With PBE, we obtain for InBN2 [R3, no. 146] (remark: doubtful: it includes the strain energy of another functional's geometry) a formation enthalpy of -0.2 eV per atom.

With MACE-MPA-0 (machine-learned potential), we obtain for SnSi4C7 [P-6, no. 174] (remark: doubtful: it includes the strain energy of another functional's geometry) a formation enthalpy of 0.6 eV per atom.

Calculations on Nb3MoS7Se [P3m1, no. 156] with SCAN (remark: doubtful: it includes the strain energy of another functional's geometry) yield a formation enthalpy of -1.1 eV per atom.

With PET-MAD-S 1.6+D3(BJ) (machine-learned potential), we obtain for In3Ga3AlSb7 [R3m, no. 160] a formation enthalpy of -0.2 eV per atom.

With r2SCAN, we obtain for ordered Ag2Ge0.5Si0.5Sb2 [Amm2, no. 38] (remark: doubtful: it includes the strain energy of another functional's geometry) a formation enthalpy of 0.3 eV per atom.

With MACE-MPA-0 (machine-learned potential), we obtain for V2MnCoBi2 [R3m, no. 160] a formation enthalpy of 0.3 eV per atom.

Calculations on ordered SrZr0.5Ti0.5O3 [P4/mmm, no. 123] with LDA yield a formation enthalpy of -3.6 eV per atom.

Calculations on ordered Mg0.5Cd0.5SnO3 [R3, no. 146] with r2SCAN (remark: doubtful: it includes the strain energy of another functional's geometry) yield a formation enthalpy of -2.0 eV per atom.

Calculations on ordered LiTa0.5Nb0.5O3 [P4/mmm, no. 123] with PBEsol yield a formation enthalpy of -2.6 eV per atom.

With revPBE, we obtain for KAuCl2 [Amm2] a formation enthalpy of -1.0 eV per atom.

Calculations on ordered MgS0.2Se0.8 [I-4m2, no. 119] with WC yield a formation enthalpy of -1.3 eV per atom.

Calculations on Ta3WS8 [Cmmm, no. 65] with WC (remark: doubtful: it includes the strain energy of another functional's geometry) yield a formation enthalpy of -0.8 eV per atom.

Calculations on tin carbide (SnC) [P6_3mc, no. 186] (initially P63mc) with MACE-MPA-0 (machine-learned potential) yield a formation enthalpy of 0.7 eV per atom.

With PET-OMat-S (machine-learned potential), we obtain for Ni3AgCu2Sn2 [Pmm2] a formation enthalpy of 0.0 eV per atom.

With LDA, we obtain for Pb3HfTi2O9 [Cmmm, no. 65] a formation enthalpy of -2.7 eV per atom.

With MACE-MPA-0 (machine-learned potential), we obtain for Hf5CN4 [I4/m, no. 87] a formation enthalpy of -1.7 eV per atom.